First-principles data

ferroelectric orthorhombic hafnium(IV) oxide, complex formed by a Ta atom occupying a Hf lattice site and a Sc atom occupying a Hf lattice site, most stable configuration of each charge state by hybrid DFT (HSE06) (remark: not checked against measurements) => relaxation volume in charge state -1 with the Fermi level at the valence band maximum -0.4 Å3, relaxation volume in charge state -1 with the Fermi level at the conduction band minimum -1.8 Å3
diamond cubic elemental silicon, complex formed by Zn on a lattice site and Bi on a lattice site, most stable configuration of each charge state by DD-r2SCAN => relaxation volume ΔV_rel of the 0 charge state 16.5 Å3, biaxial strain coefficient of the defect formation energy ((001) plane, tensile positive), lowest value over all orientations, charge state 0 -144 meV/%, upper bound over defect orientations of the formation energy change per unit tensile biaxial strain in the (001) plane, defect charge 0 -121 meV/%, minimum ∂E_form/∂ε over orientations, uniaxial tension along [110] with lateral relaxation, charge state 0 -94 meV/%, dE_f/dε for uniaxial stress ∥ [110] (ε > 0 in tension, q = 0, max. over orientations) -36 meV/%
wurtzite gallium mononitride, complex formed by a S atom occupying a N lattice site and a F atom occupying a N lattice site, most stable configuration of each charge state by DD-r2SCAN (remark: the pair may not be bound; not checked against measurements) => relaxation volume in charge state +3 with the Fermi level at the valence band maximum 20.0 Å3, relaxation volume in charge state +3 with the Fermi level at the conduction band minimum 38.1 Å3, dΔE_f/dε for (001) in-plane biaxial strain (positive in tension), q = +3, εF = 0 at the VBM -505 meV/%, dE_f/dε for uniaxial stress ∥ [100] (ε > 0 in tension, q = +3, EF = E_VBM, min. over orientations) -172 meV/%, formation energy change per unit tensile strain under [100] uniaxial stress, highest value over orientations, q = +3, EF at the valence band maximum -169 meV/%
alpha-aluminum(III) oxide, complex formed by a Cl atom occupying an O lattice site and a C atom occupying an O lattice site, most stable configuration of each charge state by hybrid DFT (HSE06) (remark: not checked against measurements) => relaxation volume ΔV_rel of the 0 charge state 17.5 Å3
wurtzite aluminium nitride (P6₃mc), complex formed by a S atom occupying a N lattice site and an O atom occupying a N lattice site, most stable configuration of each charge state by hybrid DFT (HSE06) (remark: not checked against measurements) => relaxation volume ΔV_rel of the 0 charge state 16.8 Å3, slope of the defect formation energy versus biaxial strain in the (001) plane (tensile positive) for charge state 0 -299 meV/%, minimum ∂E_form/∂ε over orientations, uniaxial tension along [100] with lateral relaxation, charge state 0 -161 meV/%, dE_f/dε for uniaxial stress ∥ [100] (ε > 0 in tension, q = 0, max. over orientations) -61 meV/%
4H-carborundum, complex formed by a vanadium atom occupying a Si lattice site and an As atom occupying a Si lattice site, most stable configuration of each charge state by hybrid DFT (HSE06) (remark: not checked against measurements) => relaxation volume in charge state +1 with the Fermi level at the valence band maximum 5.5 Å3, relaxation volume in charge state +1 with the Fermi level at the conduction band minimum 5.9 Å3, dΔE_f/dε for (001) in-plane biaxial strain (positive in tension), q = +1, εF = 0 at the VBM -205 meV/%, dE_f/dε for uniaxial stress ∥ [100] (ε > 0 in tension, q = +1, EF = E_VBM, min. over orientations) -94 meV/%, formation energy change per unit tensile strain under [100] uniaxial stress, highest value over orientations, q = +1, EF at the valence band maximum -75 meV/%